With HSE06 on r2SCAN geometries, we obtain for an O atom (bonded to 1 Ga and 3 Zn; 3.14 Å from the defect) at an O vacancy holding one H (charge +1; as H on metal; the missing O was bonded to 4 Zn; nearest metals Zn at 1.8 Å, Zn at 1.9 Å, Zn at 2.6 Å, Zn at 2.7 Å and Zn at 3.1 Å) in a-GaZnO (Ga:Zn = 1:5) (remark: such values missed their lab check; a learned potential made the glass) an oxygen-17 quadrupolar coupling C_Q of -3.58 MHz. Calculations on the band of the O-H stretch of weakly hydrogen-bonded OH bonded to Hf and two La (one mode per cell) at the reacting site after the step O-H* + O-HfCl3* → (O)2HfCl2* + HCl (earlier: HfCl4 binds at O-H and loses Cl as HCl) on hydroxylated hexagonal La₂O₃(0001) surface with 10.0 OH/nm² (in-plane cell area of 1.2 nm²) with rev-vdW-DF2 (remark: not checked against measurements; one of several forms of this termination; the product may have lower forms) yield a surface-normal component of the infrared intensity per cell of 0.5 km/mol. With optB88-vdW//rev-vdW-DF2, we obtain for RuCl₂(CO)₃ on Al-precovered (14.9 nm⁻²), Al-terminated RuAl(100) (in-plane cell area 1.61 nm²) (remark: the same calculation in rev-vdW-DF2 missed its lab check on clean surfaces; the surface itself rearranges; it may split as it lands; the layer is metastable) an adsorption energy E_ads (negative = bound) of -4.47 eV. With DD-PBE0 on HSE06 geometries, we obtain for the Naᵢ–C_Si pair in α-quartz SiO₂ (charge 0, spin 1/2, about C1 symmetry, nucleus: C with 3 O at 1.32 to 1.38 Å, part of the defect and with the most spin) a carbon-13 contact hyperfine coupling of 491 MHz, a dipolar ¹³C hyperfine coupling constant T (A∥ = a_iso + 2T) of 74.1 MHz and a net spin within the atom's Voronoi cell of 0.694 electrons. Calculations on an ordered monolayer of the phosphonic acid C11H23O3P (R-PO(OH)2 → RPO3H* + H*, R = undec-10-enyl, H* on a surface anion) on bare anatase TiO2(101) with optB88-vdW on rev-vdW-DF2 geometries (remark: this kind of calculation missed its lab check; at one density or more, protons moved, so the layer isn't quite the equation's product) yield a SAM packing density with the lowest energy per adsorbate (2.58 vs 3.45 vs 5.17) of 2.58 molecules/nm². With HSE06, we obtain for Ti on Zr's site next to a vacancy of O in monoclinic ZrO2 (P21/c) (charge +1, spin 1/2, on the O site with 3 Zr at a mean 2.09 Å, about C1 symmetry, nucleus: Zr with 6 O at 2.00 to 2.25 Å, 3.59 Å from the atom with the most spin) (remark: not checked against measurements) a ⁹¹Zr quadrupole coupling constant CQ of -52.1 MHz and a ηQ of 0.80. With HSE06, we obtain for an O vacancy near the interface of HfO2 on In-terminated InP(001) (0.3 Å into the amorphous HfO2 from interface 1, the upper cation-terminated (001) face of InP against HfO2, at a site bonded to 1 Hf + 2 In, Fermi level at the VBM of InP, against O2 molecules) (remark: one site in one model; includes a wider rearrangement of the stack; not converged with the cell's size; a lower structure may be missing; not checked against measurements) a ΔEf, charge state +2 of -0.91 eV. Calculations on Y on Al's site next to a vacancy of O in α-Al2O3 (R-3c) (charge -1, spin 1/2, about C1 symmetry, nucleus: Al with 5 O at 1.88 to 2.07 Å, 2.87 Å from the atom with the most spin) with HSE06 (remark: the isotropic part lacks core polarization) yield a ²⁷Al Fermi contact coupling A_iso of 418 MHz and a ²⁷Al dipolar hyperfine coupling b (A∥ = a_iso + 2b) of 15.0 MHz. Calculations on an O atom (neighbours Zn at 1.92 Å (which has 4 O), In at 2.10 Å (5 O), In at 2.25 Å (7 O)) in a-InZnO (In:Zn = 1:1) (melt-quench model no. 7, without defects, 1 eV smearing, energy calibration from the experimental ZnO peak position) with r2SCAN with half a core hole (remark: such values missed their lab check; a learned potential made the glass) yield an oxygen K-edge photoabsorption onset (defined by σ reaching 0.25 Mb) of 530.62 eV, a normalized first moment of the O K-edge XAS spectrum over 528–548 eV of 538.40 eV, an energy of the 1st of 4 peaks in the oxygen K-edge X-ray absorption spectrum of 532.6 eV, an E_peak (O K-edge XAS, 2nd of 4 peaks) of 536.3 eV, a photon energy at the 3rd of 4 O K-edge absorption maxima of 541.4 eV and an O K-edge XANES peak energy (peak 4 of 4) of 546.7 eV. With r2SCAN+rVV10, we obtain for acetic acid adsorbed on bare 4H-SiC(11-20) (not dissociated, surface concentration 0.93E14 cm-2) (remark: at best metastable, as a reacted form is lower in r2SCAN+rVV10) a surface deformation energy of 0.88 eV, an adsorbate preparation energy of 3.09 eV, an interaction energy of adsorbate and substrate frozen in their adsorbed geometries of -6.32 eV and a non-local dispersion part of the adsorption energy of -0.34 eV. Calculations on one impact of a neutral 5 eV Cl atom on clean Cu(111) surface (at normal incidence, lateral offsets 0.71 Å and 1.90 Å from two Cu atoms at the top, surface at 0 K, at F_max on the projectile) with RPBE on r2SCAN geometries (remark: not checked against measurements; one trajectory, not a mean) yield a potential energy relative to the slab at rest and the projectile at infinity of 2.41 eV. With HSE06, we obtain for Arᵢ in tetragonal BaTiO₃ (P4mm, tetragonal) (remark: the perfect host is probably unstable at 0 K; the guest may have taken a host atom's site; this charge state isn't settled) a nearest-neighbour Ar–O distance, charge state +3 of 2.37 Å. Calculations on the reaction Ni(CH2CHCH2)(Cp)* → Ni(CH2CHCH)(Cp)* + H* on Ni-terminated δ-Ni2Si(100) (axes b < a < c) precovered with 2.9 N(CH3)2 per nm² (in-plane cell area 1.05 nm²) with optB88-vdW//rev-vdW-DF2 (remark: the same calculation in rev-vdW-DF2 missed its lab check on clean surfaces' barriers; the layer rearranges into a higher form than its reference, and a lower one may exist; an adsorbate's ring lies on the surface, and has nearly left its metal; the surface itself rearranges) yield an activation energy from the adsorbed reactant of 0.72 eV. Calculations on Znᵢ in tetragonal ZrSiO₄ (I4₁/amd, tetragonal) with r2SCAN with HSE06 band edges (remark: a lower state may be missing; a charge may not be stable; such peaks were too low in GaN) yield a vertical emission energy for radiative hole capture by the +1 state of 3.97 eV. Calculations on the Ga_Hf–Al_Zr pair in HfZrO₄ (Pc, monoclinic) (polar orthorhombic phase, Hf and Zr in alternate (001) planes, charge -2, atom: Ga with 5 O at 1.90 to 2.13 Å, part of the defect) with r²SCAN yield a ground-state q_Bader(Ga) of 1.94 e. Calculations on randomly placed Co atoms on Cu sites in CuAl2 (I4/mcm) (11.9 per 100 lattice sites, or 36% of the Cu sites) with PBEsol yield a minimum interatomic distance r_min for Co-Co pairs of 2.37 Å, a shortest Co–Cu distance of 2.36 Å, a shortest Co–Al distance of 2.40 Å, a minimum interatomic distance r_min for Cu-Cu pairs of 2.32 Å, a shortest Cu–Al distance of 2.45 Å and a minimum interatomic distance r_min for Al-Al pairs of 2.64 Å.